Computed values

spinel Mg₂VO₄, point defect Au_V, substituted fraction x = 1/4 by GAM → density of states within about 0.4 eV of the Fermi level 0.342 states/eV per atom, largest spin moment on one atom 0.525 μB
Si8C7Ge (Pmm2), neutral C vacancy (site 3 of 5), 32-atom cell by r2SCAN+D3(BJ) → density of states within about 0.4 eV of the Fermi level 0.089 states/eV per atom
Pd14InSb (P4/mmm), neutral Pd vacancy (site 4 of 5), 32-atom cell by BEEF-vdW → density of states within about 0.4 eV of the Fermi level 1.128 states/eV per atom
Ta₅W₃ (R32) by DFT (PBEsol) → density of states within about 0.4 eV of the Fermi level 0.983 states/eV per atom, energy of mixing from Ta and W in the Pm-3n structure 13.03 meV/atom